{"compound": "amorphous Ga2O3", "system": "Ga atom (bonded to 5 O at 1.87 to 2.25 Å), defect-free, quenched sample 5", "method": "LAK on r2SCAN geometries", "remark": "such values missed their lab check; a learned potential made the glass", "NQCC C_Q for Ga-71 [MHz]": -15.4}
{"compound": "amorphous multicomponent oxide with In, Ga and Zn cations in a mole ratio of 1:4:1", "system": "Ga atom (bonded to 4 O; 3.52 Å from the defect) at an O vacancy (charge 0; the missing O was bonded to 3 Ga; nearest metals Ga at 1.2 Å, Ga at 1.7 Å, Ga at 3.0 Å, Zn at 3.1 Å and Ga at 3.5 Å)", "method": "LAK on r2SCAN geometries", "remark": "such values missed their lab check; a learned potential made the glass", "NQCC C_Q for Ga-71 [MHz]": 22.3}
{"compound": "amorphous ternary oxide containing indium and gallium in a mole ratio of 1 to 2", "system": "Ga atom (bonded to 4 O; 3.59 Å from the defect) at an O vacancy (charge 0; the missing O was bonded to 2 In and 1 Ga; nearest metals Ga at 1.6 Å, In at 1.7 Å, In at 2.7 Å, In at 2.9 Å and Ga at 3.4 Å)", "method": "LAK on r2SCAN geometries", "remark": "such values missed their lab check; a learned potential made the glass", "NQCC C_Q for Ga-71 [MHz]": -6.8}
{"compound": "amorphous ternary oxide containing gallium and zinc in a mole ratio of 5 to 1", "system": "Ga atom (bonded to 4 O and 1 H; to 5 O without the defect; 1.99 Å from the defect) at an O vacancy holding two H (charge +2; as one H on metal and a hydroxyl; the missing O was bonded to 3 Ga; nearest metals Ga at 1.8 Å, Ga at 2.0 Å, Ga at 2.2 Å, Ga at 3.1 Å and Zn at 3.6 Å)", "method": "HSE06 on r2SCAN geometries", "remark": "such values missed their lab check; a learned potential made the glass", "NQCC C_Q for Ga-71 [MHz]": -19.2}
{"compound": "amorphous multicomponent oxide with In, Ga and Zn cations in a mole ratio of 1:2:1", "system": "Ga atom (bonded to 5 O; 3.66 Å from the defect) at an O vacancy (charge 0; the missing O was bonded to 2 In, 1 Ga and 1 Zn; nearest metals Zn at 1.7 Å, In at 2.1 Å, In at 2.1 Å, Ga at 2.5 Å and In at 3.3 Å)", "method": "r2SCAN", "remark": "such values missed their lab check; a learned potential made the glass; the sign means little, as η is near 1", "NQCC C_Q for Ga-71 [MHz]": 13.1, "EFG tensor asymmetry": 0.91}
{"compound": "amorphous ternary oxide containing gallium and zinc in a mole ratio of 2 to 1", "system": "Ga atom (bonded to 4 O; 2.34 Å from the defect) at interstitial H (charge -1; as H on metal; nearest metals Ga at 1.6 Å, Zn at 2.1 Å, Ga at 2.3 Å, Ga at 2.9 Å and Ga at 3.1 Å)", "method": "LAK on r2SCAN geometries", "remark": "such values missed their lab check; a learned potential made the glass; usually not the lowest form at this charge; includes a lasting rearrangement of the glass", "NQCC C_Q for Ga-71 [MHz]": 23.0}
{"compound": "amorphous InGaZnO4 of low density (5.24 g/cm³)", "system": "Ga atom (bonded to 4 O; 3.44 Å from the defect) at interstitial H (charge -1; as a hydroxyl; nearest metals Zn at 2.6 Å, In at 2.7 Å, Ga at 3.4 Å, Ga at 3.5 Å and Zn at 3.6 Å)", "method": "HSE06 on r2SCAN geometries", "remark": "such values missed their lab check; a learned potential made the glass; metals trap two of the electrons, and in HSE06 such forms are almost never as stable as charge +1; includes a lasting rearrangement of the glass; the sign means little, as η is near 1", "NQCC C_Q for Ga-71 [MHz]": 18.6}
{"compound": "amorphous multicomponent oxide with In, Ga and Zn cations in a mole ratio of 3:2:1", "system": "Ga atom (bonded to 4 O; 3.95 Å from the defect) at interstitial H (charge -1; as a hydroxyl; nearest metals Ga at 2.4 Å, In at 2.8 Å, Zn at 2.9 Å, Zn at 3.0 Å and Ga at 3.6 Å)", "method": "HSE06 on r2SCAN geometries", "remark": "such values missed their lab check; a learned potential made the glass; it may ionize in a larger cell; metals trap two of the electrons, and in HSE06 such forms are almost never as stable as charge +1; includes a lasting rearrangement of the glass", "NQCC C_Q for Ga-71 [MHz]": 9.6}
{"compound": "amorphous In-Ga-Zn oxide (In:Ga:Zn = 2:1:1)", "system": "Ga atom (bonded to 4 O; 3.42 Å from the defect) at an O vacancy (charge +2; the missing O was bonded to 2 Ga and 1 Zn; nearest metals Ga at 1.8 Å, Zn at 1.9 Å, Ga at 2.7 Å, Ga at 2.7 Å and Ga at 3.4 Å)", "method": "HSE06 on r2SCAN geometries", "remark": "such values missed their lab check; a learned potential made the glass", "NQCC C_Q for Ga-71 [MHz]": 12.1}
{"compound": "amorphous multicomponent oxide with In, Ga and Zn cations in a mole ratio of 5:1:6", "system": "Ga atom (bonded to 4 O at 1.79 to 1.92 Å), defect-free quenched configuration #6", "method": "r2SCAN with semicore states", "remark": "such values missed their lab check; a learned potential made the glass", "NQCC C_Q for Ga-71 [MHz]": 20.5}
{"compound": "amorphous ternary oxide containing indium and gallium in a mole ratio of 2 to 1", "system": "Ga atom (bonded to 6 O; 3.94 Å from the defect) at interstitial H (charge -1; as H on metal; nearest metals In at 1.9 Å, In at 1.9 Å, Ga at 2.6 Å, In at 3.2 Å and Ga at 3.3 Å)", "method": "HSE06 on r2SCAN geometries", "remark": "such values missed their lab check; a learned potential made the glass; usually not the lowest form at this charge; includes a lasting rearrangement of the glass", "NQCC C_Q for Ga-71 [MHz]": -13.0}
{"compound": "amorphous ternary oxide containing gallium and zinc in a mole ratio of 1 to 1", "system": "Ga atom (bonded to 5 O; 3.33 Å from the defect) at an O vacancy with one H 2.5 Å away (charge -1; as H on metal; the missing O was bonded to 1 Ga and 2 Zn; the metals nearest to the vacant site are Ga at 1.6 Å, Zn at 1.7 Å, Zn at 2.2 Å, Ga at 2.9 Å and Ga at 3.3 Å)", "method": "r2SCAN", "remark": "such values missed their lab check; a learned potential made the glass; metals trap two of the electrons", "NQCC C_Q for Ga-71 [MHz]": -13.9, "EFG tensor asymmetry": 0.78}
{"compound": "amorphous multicomponent oxide with In, Ga and Zn cations in a mole ratio of 3:1:2", "system": "Ga atom (bonded to 5 O; 3.46 Å from the defect) at interstitial H (charge -1; as a hydroxyl; nearest metals Zn at 2.6 Å, In at 2.8 Å, Ga at 2.8 Å, In at 2.8 Å and Zn at 2.9 Å)", "method": "r2SCAN", "remark": "such values missed their lab check; a learned potential made the glass; it may ionize in a larger cell; metals trap two of the electrons, and in HSE06 such forms are almost never as stable as charge +1", "NQCC C_Q for Ga-71 [MHz]": -6.9, "EFG tensor asymmetry": 0.72}
{"compound": "amorphous multicomponent oxide with In, Ga and Zn cations in a mole ratio of 2:3:1", "system": "Ga atom (bonded to 5 O; 3.91 Å from the defect) at interstitial H (charge -1; as H on metal; nearest metals In at 1.8 Å, Ga at 1.9 Å, In at 2.5 Å, Zn at 2.6 Å and In at 3.2 Å)", "method": "HSE06 on r2SCAN geometries", "remark": "such values missed their lab check; a learned potential made the glass; usually not the lowest form at this charge", "NQCC C_Q for Ga-71 [MHz]": -15.3}
{"compound": "amorphous ternary oxide containing indium and gallium in a mole ratio of 1 to 5", "system": "Ga atom (bonded to 5 O at 1.87 to 2.08 Å), defect-free quenched configuration #8", "method": "LAK on r2SCAN geometries", "remark": "such values missed their lab check; a learned potential made the glass", "NQCC C_Q for Ga-71 [MHz]": -8.2}
{"compound": "amorphous ternary oxide containing gallium and zinc in a mole ratio of 1 to 2", "system": "Ga atom (bonded to 4 O; 3.47 Å from the defect) at an O vacancy (charge 0; the missing O was bonded to 2 Ga and 1 Zn; nearest metals Zn at 1.5 Å, Ga at 1.9 Å, Ga at 2.4 Å, Ga at 2.9 Å and Zn at 3.2 Å)", "method": "LAK on r2SCAN geometries", "remark": "such values missed their lab check; a learned potential made the glass; includes a lasting rearrangement of the glass", "NQCC C_Q for Ga-71 [MHz]": -29.3}